## titanium tantalum carbide TiTaC (space group No. 160)
SevenNet-l3i5 (machine-learned potential) results
remark: without LO-TO splitting
maximum zone-center phonon frequency (no LO-TO splitting): 593 cm⁻¹

## SnZrS3Se (space group No. 8)
r2SCAN+D3(BJ) results
heat of formation: -1.1 eV per atom

## Pb3ZnS3Te (space group No. 6)
LDA results
volume per atom: 30 Å³ per atom

## LaCo2GeP (space group No. 107)
PBEsol results
density of states within about 0.2 eV of the Fermi energy: 0.683 states/eV per atom
spin polarization around the Fermi energy: 24.28 %
Hill-averaged shear modulus GH: 70.67 GPa
isotropic Young's modulus in the Voigt–Reuss–Hill (VRH) scheme: 178.3 GPa
c11: 238.7 GPa
c12: 66.91 GPa